| crystal | symmetry | case | method | remark | result |
|---|---|---|---|---|---|
| SbNbS4 | P-6m2 | W substituting for Nb, 1 in 4 | DFT-LDA | doubtful | density of states within about 0.4 eV of the Fermi level 0.498 states/eV per atom |
| HfO2 | P42/nmc | (100) surface, 3.6 Å film | DFT (PBE) | doubtful: it includes the strain energy of another functional's geometry | surface energy 0.85 J/m2 |
| ordered Ta0.25Nb0.75N | P-6m2, No. 187 | neutral N vacancy (next to 6 Nb), 32-atom cell, μi = μi(pure element) | PET-OMAD-S (machine-learned potential) | - | defect formation energy 2.32 eV |
| Cu3TaSe2S2 | Cmm2, No. 35 | - | DFT (PBE) | - | volume 22.5 Å³/atom |